Computed values

## H-terminated Si(111) (one H per surface Si atom), band of the bend of SiH bonded to three Si (18 modes per cell), cell area 1.2 nm²
PBEsol results
remark: not checked against measurements; rough, from few k-points
in-plane IR intensity per cell (x + y): 5600 km/mol

## β-Si3N4(0001) with 6.0 NH2 and 6.0 NH per nm², band of the N-H stretch of hydrogen-bonded NH2 bonded to two Si (the higher in wavenumber of 2 such; one mode per cell) at the reacting site after the step N-H* + MoF6 → N-MoF5* + HF, 1.5 nm² cell
PBEsol results
remark: not checked against measurements; the product may have lower forms
integrated IR absorption intensity per cell, polarised along the surface normal: 180 km/mol

## OH-terminated amorphous SiO2 (4.1 OH nm⁻²), band of the O-H stretch of hydrogen-bonded OH bonded to Si (the higher in wavenumber of 2 such; one mode per cell) at the reacting site before the step O-H* + SiMe3(NMe2) → O-SiMe2(NMe2)* + CH4, cell area 1.5 nm²
rev-vdW-DF2 results
remark: not checked against measurements; one small patch, and a learned potential made the glass
integrated IR absorption intensity per cell, polarised along the surface normal: 11 km/mol